First-principles data

With r2SCAN+U, we obtain for NiO2 in I41/amd an atomic volume of 10.1 Å3/atom.

With DFT-r2SCAN, we obtain for Sn3ZnO7 in Cc an atomic volume of 11.7 Å3/atom.

Calculations on Ru3Th2La in P2/c with DFT-r2SCAN yield an atomic volume of 22.5 Å3/atom.

With DFT-r2SCAN, we obtain for Ta4Ba3O12 in P4/mmm an atomic volume of 13.9 Å3/atom.

Calculations on Cs2SiAsP in C2/m with r2SCAN+rVV10 yield an atomic volume of 33.5 Å3/atom.

With DFT-HSE06, we obtain for InLaN2 in Pnma an atomic volume of 15.3 Å3/atom.

Calculations on Ga4Pt3Cs in R-3m with r2SCAN+rVV10 yield an atomic volume of 21.8 Å3/atom.

With DFT-r2SCAN, we obtain for BeSrF4 in I4_1/amd an atomic volume of 13.7 Å3/atom.